{"compound": "Ag4Au2Cu", "space_group": "Immm", "method": "PET-OMat-S (machine-learned potential)", "incompressibility [GPa]": 105}
{"compound": "Cu3NiTe2Se2", "space_group": "#35", "method": "r2SCAN", "incompressibility [GPa]": 31}